Simulation summary

[rev-vdW-DF2//r²SCAN+rVV10] Cl-passivated Ge(110), neutral Sn atom on Ge's site, 1.36 nm² simulation cell (remark: r2SCAN+rVV10 missed its lab check; includes the strain of a crowded layer): surface segregation energy referenced to layer 6, negative if favored = -0.18 eV, ΔE_seg(L6→L2), negative for favourable segregation = -0.11 eV, 6th-to-3rd-layer segregation energy, negative when segregation is favoured = -0.07 eV, segregation energy from the sixth to the fourth atomic layer, negative if favourable = -0.03 eV
[PBEsol on HSE06 geometries] A-type lanthanum(III) oxide, Zn-on-La substitution, charge 0, spin 1/2, about Cs symmetry, nucleus: O with 4 La at 2.38 to 2.46 Å, 2.97 Å from the atom with the most spin, mean of 2 alike (remark: a lower, rearranged state exists): a_iso(¹⁷O) = -1.90 MHz, uniaxial hyperfine constant b of the oxygen-17 nucleus (A∥ = a + 2b) = -6.70 MHz, oxygen-17 quadrupole coupling constant (QCC) = -0.98 MHz, atomic spin population (Voronoi partitioning) = 0.043 electrons
[binary-encounter-Bethe (BEB) theory on G0W0 levels//ωB97X-D3(BJ)] gaseous ZnEt2(NHMe2), name: (dimethylamine)diethylzinc (remark: not checked against measurements): electron-impact ionisation rate coefficient for Maxwellian electrons at kT = 2 eV = 8e-16 m³/s, electron-impact ionisation rate coefficient for Maxwellian electrons at kT = 3 eV = 5.6e-15 m³/s, electron-impact ionisation rate coefficient for Maxwellian electrons at kT = 5 eV = 3.3e-14 m³/s, electron-impact ionisation rate coefficient for Maxwellian electrons at kT = 10 eV = 1.7e-13 m³/s
[B2GP-PLYP-D3(BJ)//ωB97X-D3(BJ)] gas-phase dissociative electron attachment e⁻ + WCl5(NHtBu) → WCl5 + NHtBu⁻ (remark: not checked against measurements): 0 K thermochemical limit for the reaction = 1.82 eV
[DFT (r2SCAN)] NbB2 (niobium diboride) (P6/mmm), Al-on-B substitution (remark: not checked against measurements; the ideal crystal is unstable in this method): dissolution energy of Al with elemental bulk Al and B as reference states = 3.67 eV
[G0W0@ωB97X-D3(BJ)//ωB97X-D3(BJ)] gaseous Ni(OH)(iPr-amd), name: (N,N'-diisopropylacetamidinato)(hydroxo)nickel (remark: not checked against measurements): ionization energy of occupied level 49, counted from the highest, degenerate levels grouped = 28.8 eV, ionization energy of occupied level 50, counted from the highest, degenerate levels grouped = 29.1 eV
[PW6B95-D3(BJ)//ωB97X-D3(BJ)] protolysis VOCl3 + HN(CH3)2 → VO(N(CH3)2)Cl2 + HCl (gas phase) (remark: the same calculation in ωB97M-V missed its lab check on activation energies): Δ‡H at 298 K (singlet PES, referenced to separated reactants) = 38.7 kJ mol⁻¹
[DD-r²SCAN] rhombohedral lanthanum aluminum oxide, Mg-on-Al substitution complexed with an O vacancy, energetically preferred configuration in each charge state (remark: rough, as the host's stress is far from linear; not checked against measurements): pressure dependence of the (0/-1) level above EV, d(ET − EV)/dP = 2 meV/GPa, ∂(E_CBM − ε(0/-1))/∂P = -11 meV/GPa
[r²SCAN+rVV10] monoclinic P21/c ZrO2 co-doped with Y (6.25%) and W (3.12%) on the cation sublattice, fully relaxed Zr29Y2WO64 supercell, one special quasi-random structure: monoclinic angle β = 99.0 degrees, cell volume per cation = 35.19 Å3
[ωB97X-D3(BJ)] vapor-phase reaction of the amidinate Rh(Me-amd)(CO)2 with HI yielding RhH(Me-amd)I(CO)2, Me-amd: N,N'-dimethylacetamidinate (remark: the path may end in a higher isomer of the product): Hirshfeld atomic charge q(Rh) in the product = 0.35 e
[rev-vdW-DF2] bare Ru(0001), band of the Al-O stretch of O bonded to Al, C and Ru (one mode per cell) at the reacting site after the step AlMe2(OiPr) → AlMe(OiPr)* + Me*, 1.0 nm² cell (remark: the product may have lower forms): average length of the bonds undergoing the stretching vibration = 1.821 angstrom
[DFT (r2SCAN)] amorphous In-Zn-O with In:Zn = 1:1, O atom (bonded to 1 In and 2 Zn; 3.12 Å from the defect) at an O vacancy holding one H (charge -1; as H on metal; the missing O was bonded to 1 In and 2 Zn; nearest metals Zn at 1.8 Å, In at 2.4 Å, Zn at 2.4 Å, In at 3.4 Å and Zn at 3.7 Å) (remark: not checked against measurements; a learned potential made the glass; it may ionize in a larger cell; metals trap two of the electrons, and in HSE06 such forms are almost never as stable as charge +1; without the cell's charged background, about 0.2 eV higher per unit of positive charge; with the core hole its sign may differ): initial-state O 1s binding energy relative to the average for oxygen in the defect-free film = -0.09 eV, O 1s binding energy shift in the initial-state approximation, relative to the same atom without the defect = 0.27 eV